{"compound": "ordered Sc0.625Al0.375N", "space_group": "#156", "method": "PET-MAD-S 1.6 (machine-learned potential)", "elastic constant C44 [GPa]": 76.00, "Poisson's ratio (Hill average)": 0.344, "longitudinal speed of sound in a polycrystal [km/s]": 8.265, "transverse speed of sound in a polycrystal [km/s]": 4.034, "elastic Debye temperature [K]": 576.1}